First-principles data

rhodium in Fm$\bar{3}$m, under [211] uniaxial tensile stress by r2SCAN meta-GGA (remark: run without spin, though a magnetic state lies lower at the highest stress) => stored elastic energy at 1% elongation 1.8 meV per atom, stored elastic energy at 2.5% elongation 10.7 meV per atom, stored elastic energy at 5% elongation 40.0 meV per atom, stored elastic energy at 7.5% elongation 83.2 meV per atom
hafnium diboride in P6/mmm, AlB$_2$-type phase, stretched in the [0001] direction under uniaxial stress conditions by r2SCAN meta-GGA => stored elastic energy at 15% elongation 230.1 meV per atom, stored elastic energy at 17.5% elongation 299.4 meV per atom, stored elastic energy at 20% elongation 373.7 meV per atom, stored elastic energy at 22.5% elongation 451.9 meV per atom, stored elastic energy at 25% elongation 533.4 meV per atom, stored elastic energy at 27.5% elongation 617.2 meV per atom
titanium trialuminide in I4/mmm, D0₂₂, (010)[100] shear, other stress components relaxed by r2SCAN meta-GGA => strain energy at 1.4% shear strain 1.3 meV per atom, strain energy at 3.5% shear strain 8.3 meV per atom, strain energy at 7% shear strain 33.0 meV per atom, strain energy at 10.5% shear strain 72.6 meV per atom, strain energy at 14% shear strain 125.2 meV per atom, strain energy at 17.5% shear strain 188.0 meV per atom
SiO2 in P41212, α-cristobalite structure, in tension along [110], other stresses relaxed by r2SCAN meta-GGA (remark: past the first instability in r2SCAN) => stored elastic energy at 14.7% elongation 60.6 meV per atom
cobalt disilicide in Fm$\bar{3}$m, fluorite, sheared on the (111) plane in the [11$\bar{2}$] direction, all other stresses relaxed to zero by r2SCAN meta-GGA (remark: past the first instability in r2SCAN) => strain energy at 21% shear strain 136.1 meV per atom, strain energy at 24.5% shear strain 184.5 meV per atom, strain energy at 28% shear strain 237.5 meV per atom, strain energy at 31.5% shear strain 294.6 meV per atom, strain energy at 33.2% shear strain 324.2 meV per atom, strain energy at 35% shear strain 353.3 meV per atom
ruthenium in P6$_3$/mmc, ordered Re-for-Ru substitution (1 per 16 Ru sites), cell formula Ru$_{15}$Re, SG P$\bar{6}$m2, charge 0, tensile axis [0001], other σ$_{ij}$ = 0 by r2SCAN meta-GGA => stored elastic energy at 1% elongation 2.4 meV per atom, stored elastic energy at 2.5% elongation 14.8 meV per atom, stored elastic energy at 5% elongation 56.9 meV per atom, stored elastic energy at 7.5% elongation 122.1 meV per atom, stored elastic energy at 8.8% elongation 161.9 meV per atom, stored elastic energy at 10% elongation 205.8 meV per atom
zinc oxide in P6$_3$mc, wurtzite, uniaxial tension along [10$\bar{1}$1], all other stress components relaxed by r2SCAN meta-GGA => stored elastic energy at 15% elongation 95.3 meV per atom, stored elastic energy at 17.5% elongation 128.3 meV per atom, stored elastic energy at 18.8% elongation 145.8 meV per atom, stored elastic energy at 20% elongation 163.6 meV per atom, stored elastic energy at 20.6% elongation 172.3 meV per atom
cadmium selenide in F$\bar{4}$3m, under [110] uniaxial tensile stress by r2SCAN meta-GGA => stored elastic energy at 15% elongation 67.3 meV per atom, stored elastic energy at 17.5% elongation 86.0 meV per atom, stored elastic energy at 20% elongation 104.7 meV per atom, stored elastic energy at 22.5% elongation 122.6 meV per atom